[B2GP-PLYP-D3(BJ)//ωB97X-D3(BJ)] gas-phase ion-pair formation e⁻ + Ni(OH)(hfac) → Ni(OH)⁺ + hfac⁻ + e⁻, hfac: hexafluoroacetylacetonato (remark: not checked against measurements): thermochemical threshold Eth(0 K) = 8.84 eV
[DD-RSH-CAM] Mg3CdTe4 in P-43m, interstitial Pt, an ordered alloy (remark: a lower state may be missing; this method missed its lab check on levels): ZPL position for electron capture by a center of charge +1 = 2.46 eV, lattice relaxation energy for electron capture by the +1 charge state = 0.41 eV, mean phonon energy Eph for capture of an electron by the +1 charge state = 22 meV, Huang–Rhys factor (lower bound) for electron capture in the +1 charge state = 19.1, classical barrier height Eb for radiationless electron capture at defect charge +1 = 2.52 eV, emission peak energy for radiative electron capture in charge state +1 = 2.04 eV